Calculated properties

rev-vdW-DF2//r2SCAN+rVV10 predicts that bis(cyclopentadienyl)dimethylhafnium adsorbed on a full inhibitor layer of pyridine (bound by pyridine → C5H4N* + ½ H2; 4.7 per nm²), less one molecule per cell, on bare W(110) (1.48 nm² cell) (remark: not checked against measurements) has a molecular adsorption energy (negative if bound) of -1.04 eV.